Computed values

With transition-state theory on r²SCAN+rVV10, we obtain for a single Al adatom at an A step (with a square microfacet), with In in every second site of its edge, of Al(111) (remark: this method missed its lab check on barriers; the adatom is metastable, as it's lower once it enters or rearranges the surface; the added element's arrangement is assumed) a rate per path of hopping along the step's foot (25 °C) of 7.7e+06 s⁻¹, a rate per path of hopping along the step's foot (100 °C) of 1.1e+08 s⁻¹, a rate per path of hopping along the step's foot (250 °C) of 2.4e+09 s⁻¹ and a rate per path of hopping along the step's foot (400 °C) of 1.3e+10 s⁻¹. Calculations on an individual Ag adatom at the Hf(0001) B-step with triangular microfacets with transition-state theory on PBEsol (remark: the same calculation in r2SCAN+rVV10 missed its lab check on barriers) yield a rate per path of hopping along the step's foot (25 °C) of 1.3e+07 s⁻¹, a rate per path of hopping along the step's foot (100 °C) of 1.3e+08 s⁻¹, a rate per path of hopping along the step's foot (250 °C) of 1.7e+09 s⁻¹ and a rate per path of hopping along the step's foot (400 °C) of 7.1e+09 s⁻¹. With transition-state theory on PBEsol with r²SCAN+rVV10's prefactor, we obtain for an individual Cr adatom at the Au(111) B-step with triangular microfacets (remark: the same calculation in r2SCAN+rVV10 missed its lab check on barriers) a rate per path of hopping along the step's foot (25 °C) of 5.6e+06 s⁻¹, a rate per path of hopping along the step's foot (100 °C) of 7.6e+07 s⁻¹, a rate per path of hopping along the step's foot (250 °C) of 1.5e+09 s⁻¹ and a rate per path of hopping along the step's foot (400 °C) of 7.5e+09 s⁻¹. With transition-state theory on r²SCAN+rVV10, we obtain for an individual Ag adatom at the Re(0001) B-step with triangular microfacets (remark: this method missed its lab check on barriers) a rate per path of hopping along the step's foot (25 °C) of 500000 s⁻¹, a rate per path of hopping along the step's foot (100 °C) of 9.7e+06 s⁻¹, a rate per path of hopping along the step's foot (250 °C) of 2.9e+08 s⁻¹ and a rate per path of hopping along the step's foot (400 °C) of 1.9e+09 s⁻¹. With transition-state theory on r²SCAN+rVV10, we obtain for a single In adatom at a close-packed step of Pt(100) (remark: this method missed its lab check on barriers; the program warned about an electronic state) a rate per path of hopping along the step's foot (25 °C) of 250000 s⁻¹, a rate per path of hopping along the step's foot (100 °C) of 6.8e+06 s⁻¹, a rate per path of hopping along the step's foot (250 °C) of 2.9e+08 s⁻¹ and a rate per path of hopping along the step's foot (400 °C) of 2.3e+09 s⁻¹. Calculations on an individual Mn adatom at the Ir(111) B-step with triangular microfacets with transition-state theory on RPBE with r²SCAN+rVV10's prefactor (remark: the same calculation in r2SCAN+rVV10 missed its lab check on barriers) yield a rate per path of hopping along the step's foot (25 °C) of 1.3e+06 s⁻¹, a rate per path of hopping along the step's foot (100 °C) of 2.3e+07 s⁻¹, a rate per path of hopping along the step's foot (250 °C) of 6e+08 s⁻¹ and a rate per path of hopping along the step's foot (400 °C) of 3.7e+09 s⁻¹. Calculations on an individual Ag adatom at the Ru(0001) B-step with triangular microfacets with transition-state theory on PBEsol (remark: the same calculation in r2SCAN+rVV10 missed its lab check on barriers) yield a rate per path of hopping along the step's foot (25 °C) of 86000 s⁻¹, a rate per path of hopping along the step's foot (100 °C) of 2.5e+06 s⁻¹, a rate per path of hopping along the step's foot (250 °C) of 1.2e+08 s⁻¹ and a rate per path of hopping along the step's foot (400 °C) of 9.8e+08 s⁻¹. With transition-state theory on r²SCAN+rVV10 with PBEsol's prefactor, we obtain for a single Mg adatom at a B step (with a triangular microfacet) of Pd(111) (remark: this method missed its lab check on barriers; the slab's magnetism may be an artefact) a rate per path of hopping along the step's foot (25 °C) of 1.3e+08 s⁻¹, a rate per path of hopping along the step's foot (100 °C) of 9.7e+08 s⁻¹, a rate per path of hopping along the step's foot (250 °C) of 9.4e+09 s⁻¹ and a rate per path of hopping along the step's foot (400 °C) of 3.3e+10 s⁻¹. Calculations on one Al adatom at the A step of Ni(111), the step with a square microfacet with transition-state theory on r²SCAN+rVV10 with RPBE's prefactor (remark: this method missed its lab check on barriers) yield a rate per path of hopping along the step's foot (25 °C) of 1.4e+06 s⁻¹, a rate per path of hopping along the step's foot (100 °C) of 3e+07 s⁻¹, a rate per path of hopping along the step's foot (250 °C) of 9.8e+08 s⁻¹ and a rate per path of hopping along the step's foot (400 °C) of 6.7e+09 s⁻¹. With transition-state theory on r²SCAN+rVV10 with PBEsol's prefactor, we obtain for a single Ti adatom at a close-packed step of Rh(100) (remark: this method missed its lab check on barriers; the program warned about an electronic state; the slab's magnetism may be an artefact) a rate per path of hopping along the step's foot (25 °C) of 14 s⁻¹, a rate per path of hopping along the step's foot (100 °C) of 3100 s⁻¹, a rate per path of hopping along the step's foot (250 °C) of 1.4e+06 s⁻¹ and a rate per path of hopping along the step's foot (400 °C) of 4.3e+07 s⁻¹. Calculations on a single Cr adatom at a close-packed step of Ag(100) with transition-state theory on PBEsol with r²SCAN+rVV10's prefactor (remark: the same calculation in r2SCAN+rVV10 missed its lab check on barriers) yield a rate per path of hopping along the step's foot (25 °C) of 4.9e+06 s⁻¹, a rate per path of hopping along the step's foot (100 °C) of 7.2e+07 s⁻¹, a rate per path of hopping along the step's foot (250 °C) of 1.6e+09 s⁻¹ and a rate per path of hopping along the step's foot (400 °C) of 8.6e+09 s⁻¹. With transition-state theory on r²SCAN+rVV10 with PBEsol's prefactor, we obtain for Zr/Zr(0001), single adatom at a B-type step (remark: this method missed its lab check on barriers; the slab's magnetism may be an artefact) a rate per path of hopping along the step's foot (25 °C) of 7.8e+07 s⁻¹, a rate per path of hopping along the step's foot (100 °C) of 6e+08 s⁻¹, a rate per path of hopping along the step's foot (250 °C) of 6.1e+09 s⁻¹ and a rate per path of hopping along the step's foot (400 °C) of 2.2e+10 s⁻¹.